First-principles data

Formula, System, Functional, Remark, Result
regular aluminum-oxygen bond near the interface of amorphous Al2O3 on amorphous In3GaZn2O8, "0.1 Å into the amorphous In3GaZn2O8 from interface 1, total charge 0, reaction: Al-O + H2 → Al-H + H-O", RPBE, one path at one site in one model; not checked against measurements, E_TS − E_IS 1.87 eV; activation energy of the reverse reaction 1.01 eV; reaction energy 0.86 eV
amorphous InGaZnO4, "In atom (with a share of the trapped electrons; neighbours O at 2.14, 2.20, 2.30 and 2.36 Å; nearest metal In at 2.93 Å; 2.85 Å from the defect) at interstitial H (charge -1; as a hydroxyl; nearest metals Ga at 2.5 Å, In at 2.7 Å, In at 2.9 Å, In at 2.9 Å and Zn at 3.0 Å)", r2SCAN ΔSCF, "not checked against measurements; a learned potential made the glass; it may ionize in a larger cell; metals trap two of the electrons, and in HSE06 such forms are almost never as stable as charge +1; includes a lasting rearrangement of the glass; without the cell's charged background, about 0.2 eV higher per unit of positive charge", In 3d core-level binding energy shift relative to the In average in the defect-free film -0.72 eV
"β-Si3N4(0001) surface with OH and NH densities of 6.0 and 6.0 nm⁻², respectively", "butanethiol adsorbed, A = 1.50 nm², P = 10 Pa", transition-state theory on optB88-vdW//r2SCAN+rVV10, not checked against measurements; the slab has a lower form, "log10 θ_mol,eq (fractional, non-reactive) at 250 °C -6.9"
"Se–Sn pair (neutral atoms, isolated)", "unrestricted formalism, lowest electronic state obtained", scalar-relativistic r2SCAN, -, ⟨S²⟩ at 1.3 Å 0.00; ⟨S²⟩ at 1.4 Å 0.00; ⟨S²⟩ at 1.5 Å 0.00; ⟨S²⟩ at 1.6 Å 0.00; ⟨S²⟩ at 1.8 Å 0.00; ⟨S²⟩ at 2 Å 0.00
"TiN(111), with a full layer of NH in the places of the next N", "reaction N-H* + N-TiCl3* → (N)2TiCl2* + HCl (later ligand exchange; following N-H* + TiCl4 → N-TiCl3* + HCl; the grafted Ti is bonded to one N and two NH of the surface), periodic surface cell, 0.93 nm²", rev-vdW-DF2//r2SCAN+rVV10, r2SCAN+rVV10 missed its lab check on barriers, activation barrier relative to an intermediate 0.55 eV; reverse activation energy from an intermediate 0.39 eV; effective energy barrier including the desorption step (largest climb from any state to any later state) 0.85 eV
1 ML H(fcc)/Ru(0001), "C atom (bonded to H and 2 N; C-N 1.32 to 1.34 Å) of intact adsorbed 1,2,4-triazole, at a coverage of 0.99/nm²", r2SCAN on r2SCAN+rVV10 geometries, -, ground-state QTAIM charge of C 1.11 e
clean Mo(110) surface, "reaction Ru(tmm)(CO)3 → Ru(tmm)(CO)2* + CO* (Ru(tmm)(CO)3 = tricarbonyl(trimethylenemethane)ruthenium) at a full inhibitor layer of aniline (bound by aniline → C6H6N* + ½ H2; 2.6 per nm²), A = 1.54 nm², P = 10 Pa", transition-state theory on r2SCAN+rVV10, "not checked against measurements; from a constrained structure, not a true saddle; the inhibitors move aside, over an unknown barrier; the product can fall back, so it assumes a further step that takes 1 s; the top may be a constrained point on the way into the layer; with estimated vibrations", "log10 of the net rate per site in s⁻¹ at 150 °C, ignoring competing reactions -11.0; log10 of the net rate per site in s⁻¹ at 250 °C, ignoring competing reactions -11.8; log10 of the net rate per site in s⁻¹ at 350 °C, ignoring competing reactions -12.4"
polar orthorhombic Hf0.5Zr0.5O2 (space group 29) with cation-site Er at 6.25% and compensating O vacancies on 1.56% of the O sublattice, "zero stress, one Hf15Zr15Er2O63 special quasirandom structure (SQS)", r2SCAN+rVV10, -, mean net Bader charge of Er 2.20 e; mean net Bader charge of Hf 2.73 e; mean net Bader charge of Zr 2.69 e; mean net Bader charge of O -1.36 e